When K3Bi2(AsO4)3 (C2/c) is calculated with r2SCAN shifted to the HSE06 gap + spin-orbit coupling, the n(0) is 1.88, the high-frequency dielectric constant is 3.53, the n at 589 nm is 1.93, the birefringence in the long-wavelength limit is 0.020, the birefringence value (Δn) at λ = 589 nm is 0.019 and the reciprocal dispersive power is 26. We ran r2SCAN+rVV10 shifted to the HSE06 gap on CdGa4Sb4Se (R3m) and found that its n(0) is 3.49, its high-frequency dielectric constant is 12.2, its n at 589 nm is 4.42, its birefringence in the long-wavelength limit is 0.082, its birefringence value (Δn) at λ = 589 nm is 0.217 and its direct absorption edge (α = 1 μm⁻¹) is 0.96 eV. When As₄F₁₈Fe (P2₁/c) is calculated with r2SCAN+U+rVV10 shifted to the HSE06 gap, the n(0) is 1.51, the high-frequency dielectric constant is 2.27, the n at 589 nm is 1.52, the birefringence in the long-wavelength limit is 0.012, the birefringence value (Δn) at λ = 589 nm is 0.013 and the reciprocal dispersive power is 56. We ran r2SCAN+rVV10 shifted to the HSE06 gap on C₆H₆BFO₂ (P2₁/c) and found that its n(0) is 1.73, its high-frequency dielectric constant is 2.99, its n at 589 nm is 1.77, its birefringence in the long-wavelength limit is 0.269, its birefringence value (Δn) at λ = 589 nm is 0.299 and its reciprocal dispersive power is 24. We ran r2SCAN+rVV10 shifted to the HSE06 gap on CaLa₂Te₄ (P2/m) and found that its n(0) is 2.70, its high-frequency dielectric constant is 7.28, its n at 589 nm is 3.35, its birefringence in the long-wavelength limit is 0.125, its birefringence value (Δn) at λ = 589 nm is 0.491 and its direct absorption edge (α = 1 μm⁻¹) is 2.11 eV. We ran r2SCAN shifted to the HSE06 gap on LiYCl4 (I41/a) and found that its n(0) is 1.81, its high-frequency dielectric constant is 3.26, its n at 589 nm is 1.84, its birefringence in the long-wavelength limit is 0.011, its birefringence value (Δn) at λ = 589 nm is 0.012 and its reciprocal dispersive power is 40. When Mg3AlSb3 (Pnma) is calculated with r2SCAN shifted to the HSE06 gap, the n(0) is 4.02, the high-frequency dielectric constant is 16.1, the n at 589 nm is 4.97, the birefringence in the long-wavelength limit is 0.242, the birefringence value (Δn) at λ = 589 nm is 0.461 and the direct absorption edge (α = 1 μm⁻¹) is 1.23 eV. We ran r2SCAN+U shifted to the HSE06 gap on CoP4O12 (P-1) and found that its n(0) is 1.80, its high-frequency dielectric constant is 3.23, its n at 589 nm is 1.91, its birefringence in the long-wavelength limit is 0.332, its birefringence value (Δn) at λ = 589 nm is 0.494 and its reciprocal dispersive power is 7.0. We ran r2SCAN+rVV10 shifted to the HSE06 gap on C₆H₃O₂NCl₂ (P1̄) and found that its n(0) is 1.84, its high-frequency dielectric constant is 3.40, its n at 589 nm is 1.91, its birefringence in the long-wavelength limit is 0.495, its birefringence value (Δn) at λ = 589 nm is 0.559 and its reciprocal dispersive power is 16. We ran r2SCAN shifted to the HSE06 gap on Ba2PtTiO6 (Fm-3m) and found that its n(0) is 2.44, its high-frequency dielectric constant is 5.94, its n at 589 nm is 2.58, its direct absorption edge (α = 1 μm⁻¹) is 2.66 eV, its theoretical absorption threshold measured from the band-gap energy is 0.18 eV and its direct absorption edge (α = 10 μm⁻¹) is 3.55 eV. When Cu₂GaInTe₄ (I4̄) is calculated with r2SCAN+rVV10 shifted to the HSE06 gap, the n(0) is 3.19, the high-frequency dielectric constant is 10.2, the n at 589 nm is 4.12, the birefringence in the long-wavelength limit is 0.047, the birefringence value (Δn) at λ = 589 nm is 0.009 and the direct absorption edge (α = 1 μm⁻¹) is 1.25 eV. We ran r2SCAN+rVV10 shifted to the HSE06 gap on AuGa₄S₇ (Pmn2₁) and found that its n(0) is 3.74, its high-frequency dielectric constant is 14.0, its n at 589 nm is 2.08, its birefringence in the long-wavelength limit is 2.881, its birefringence value (Δn) at λ = 589 nm is 0.726 and its direct absorption edge (α = 1 μm⁻¹) is 0.64 eV. We ran r2SCAN shifted to the HSE06 gap on CdF₈GeLi₂ (Cmmm) and found that its n(0) is 1.45, its high-frequency dielectric constant is 2.11, its n at 589 nm is 1.46, its birefringence in the long-wavelength limit is 0.027, its birefringence value (Δn) at λ = 589 nm is 0.029 and its reciprocal dispersive power is 88. We ran r2SCAN+rVV10 shifted to the HSE06 gap on C₆H₁₆O₄SSn (P1̄) and found that its n(0) is 1.60, its high-frequency dielectric constant is 2.57, its n at 589 nm is 1.62, its birefringence in the long-wavelength limit is 0.053, its birefringence value (Δn) at λ = 589 nm is 0.059 and its reciprocal dispersive power is 55. When C₁₄H₁₆O₃S (P1̄) is calculated with r2SCAN+rVV10 shifted to the HSE06 gap, the n(0) is 1.73, the high-frequency dielectric constant is 3.00, the n at 589 nm is 1.77, the birefringence in the long-wavelength limit is 0.276, the birefringence value (Δn) at λ = 589 nm is 0.322 and the reciprocal dispersive power is 24. When F₆NiSnZn (P312) is calculated with r2SCAN+U shifted to the HSE06 gap, the n(0) is 1.67, the high-frequency dielectric constant is 2.79, the n at 589 nm is 1.70, the birefringence in the long-wavelength limit is 0.002, the birefringence value (Δn) at λ = 589 nm is 0.003 and the reciprocal dispersive power is 30. We ran r2SCAN+rVV10 shifted to the HSE06 gap on Cl₆K₃Pu (R3̄) and found that its n(0) is 1.53, its high-frequency dielectric constant is 2.35, its n at 589 nm is 1.55, its birefringence in the long-wavelength limit is 0.006, its birefringence value (Δn) at λ = 589 nm is 0.006 and its reciprocal dispersive power is 56. We ran r2SCAN shifted to the HSE06 gap on CaSnB12 (Fm-3m) and found that its n(0) is 3.11, its high-frequency dielectric constant is 9.70, its n at 589 nm is 3.45, its direct absorption edge (α = 1 μm⁻¹) is 2.60 eV, its theoretical absorption threshold measured from the band-gap energy is 1.71 eV and its direct absorption edge (α = 10 μm⁻¹) is 3.27 eV. We ran r2SCAN shifted to the HSE06 gap on NaP₃Zn₄ (R3̄m) and found that its n(0) is 3.10, its high-frequency dielectric constant is 9.62, its n at 589 nm is 3.66, its birefringence in the long-wavelength limit is 0.145, its birefringence value (Δn) at λ = 589 nm is 0.237 and its direct absorption edge (α = 1 μm⁻¹) is 2.19 eV. We ran r2SCAN shifted to the HSE06 gap on Nb₂O₁₂Sm₅ (C2/m) and found that its n(0) is 2.18, its high-frequency dielectric constant is 4.75, its n at 589 nm is 1.75, its birefringence in the long-wavelength limit is 0.285, its birefringence value (Δn) at λ = 589 nm is 0.801 and its direct absorption edge (α = 1 μm⁻¹) is 1.81 eV. When CdCe₆S₁₄Si₂ (P3) is calculated with r2SCAN shifted to the HSE06 gap, the n(0) is 2.36, the high-frequency dielectric constant is 5.55, the n at 589 nm is 2.45, the birefringence in the long-wavelength limit is 0.014, the birefringence value (Δn) at λ = 589 nm is 0.025 and the direct absorption edge (α = 1 μm⁻¹) is 2.76 eV. We ran r2SCAN+rVV10 shifted to the HSE06 gap on BiPRb₂Yb₂ (P4mm) and found that its n(0) is 2.69, its high-frequency dielectric constant is 7.24, its n at 589 nm is 2.55, its birefringence in the long-wavelength limit is 0.100, its birefringence value (Δn) at λ = 589 nm is 0.155 and its direct absorption edge (α = 1 μm⁻¹) is 1.39 eV. When Fe₃O₂₀P₆ (C222₁) is calculated with r2SCAN+U shifted to the HSE06 gap, the n(0) is 2.17, the high-frequency dielectric constant is 4.71, the birefringence in the long-wavelength limit is 0.895, the birefringence value (Δn) at λ = 589 nm is 1.259, the direct absorption edge (α = 1 μm⁻¹) is 1.12 eV and the theoretical absorption threshold measured from the band-gap energy is 0.07 eV. We ran r2SCAN shifted to the HSE06 gap on CdH₆K₂Os (P3̄m1) and found that its n(0) is 1.88, its high-frequency dielectric constant is 3.54, its n at 589 nm is 1.94, its birefringence in the long-wavelength limit is 0.297, its birefringence value (Δn) at λ = 589 nm is 0.353 and its reciprocal dispersive power is 21.